DFT results

r²SCAN predicts that the yttrium bismuth oxide Y2BiO2 (I4/mmm, tetragonal) (at 600 kelvin) has a frequency below which phonons contribute 50% of κL of 161 cm⁻¹ and a frequency below which phonons contribute 90% of κL of 492 cm⁻¹.

r²SCAN predicts that half-Heusler LiGaSi (at 300 kelvin) has a frequency below which phonons contribute 50% of κL of 75 cm⁻¹ and a frequency below which phonons contribute 90% of κL of 133 cm⁻¹.

r²SCAN gives GdSF (P4/nmm) (at 600 K) a frequency below which phonons contribute 50% of κL of 66 cm⁻¹ and a frequency below which phonons contribute 90% of κL of 212 cm⁻¹.

r²SCAN+rVV10 gives the zirconium tin selenide ZrSn2Se4 (Pbam, orthorhombic) (at 300 kelvin) a frequency below which phonons contribute 50% of κL of 43 cm⁻¹ and a frequency below which phonons contribute 90% of κL of 132 cm⁻¹.

r²SCAN gives olivine-type CaYGaO4 (Pnma, orthorhombic) (at 300 kelvin) a frequency below which phonons contribute 50% of κL of 66 cm⁻¹ and a frequency below which phonons contribute 90% of κL of 153 cm⁻¹.

r²SCAN predicts that melilite-type Ba2MgGe2O7 (at 300 kelvin) has a frequency below which phonons contribute 50% of κL of 39 cm⁻¹ and a frequency below which phonons contribute 90% of κL of 239 cm⁻¹.

r²SCAN+rVV10 gives the strontium gold phosphide Sr2AuP (P21/m, monoclinic) (at 300 kelvin) a frequency below which phonons contribute 50% of κL of 31 cm⁻¹ and a frequency below which phonons contribute 90% of κL of 124 cm⁻¹.

r²SCAN gives the bismuth niobium oxide BiNbO4 (P-1, triclinic) (at 300 kelvin) a frequency below which phonons contribute 50% of κL of 43 cm⁻¹ and a frequency below which phonons contribute 90% of κL of 322 cm⁻¹.

r²SCAN+U predicts that the strontium manganese iron oxide Sr3Mn2FeO9 (P-3m1, trigonal) (at 600 kelvin) has a frequency below which phonons contribute 50% of κL of 90 cm⁻¹ and a frequency below which phonons contribute 90% of κL of 326 cm⁻¹.

r²SCAN predicts that the indium aluminum oxide In3Al5O12 (Ia-3d, cubic) (at 300 kelvin) has a frequency below which phonons contribute 50% of κL of 59 cm⁻¹ and a frequency below which phonons contribute 90% of κL of 301 cm⁻¹.

r²SCAN gives Cu2FeSiSe4 (I-42m, tetragonal) (at 600 kelvin) a frequency below which phonons contribute 50% of κL of 31 cm⁻¹ and a frequency below which phonons contribute 90% of κL of 81 cm⁻¹.

r²SCAN gives the lithium americium antimonide Li3AmSb2 (P-3m1, trigonal) (at 300 kelvin) a frequency below which phonons contribute 50% of κL of 38 cm⁻¹ and a frequency below which phonons contribute 90% of κL of 63 cm⁻¹.

r²SCAN+rVV10 gives Rb2PoSe4 (C2/m, monoclinic) (at 300 kelvin) a frequency below which phonons contribute 50% of κL of 31 cm⁻¹ and a frequency below which phonons contribute 90% of κL of 89 cm⁻¹.

r²SCAN predicts that BaAl2Si2O8 (P21/c, monoclinic) (at 600 kelvin) has a frequency below which phonons contribute 50% of κL of 48 cm⁻¹ and a frequency below which phonons contribute 90% of κL of 366 cm⁻¹.

r²SCAN predicts that Ru2HfSi (Fm-3m) (at 300 K) has a frequency below which phonons contribute 50% of κL of 97 cm⁻¹ and a frequency below which phonons contribute 90% of κL of 211 cm⁻¹.

r²SCAN gives SrGe(PO4)2 (C2/c) (at 300 K) a frequency below which phonons contribute 50% of κL of 61 cm⁻¹ and a frequency below which phonons contribute 90% of κL of 300 cm⁻¹.